Simulation summary

1. Q³ α-cristobalite SiO2(101) surface (4.9 SiOH nm⁻²), band of the Hf-O stretch of OH bonded to Hf (one mode per cell) at the reacting site after the step Hf-O-H* + Hf(NMe2)4 → Hf-O-Hf(NMe2)3* + HNMe2 (earlier: HfCl4 binds at O-H and loses Cl as HCl, then H2O replaces the grafted group's Cl with OH, releasing HCl (three times)), 1.6 nm² cell: rev-vdW-DF2 (remark: the product may have lower forms) mean bond distance of the stretching bonds 1.993 Å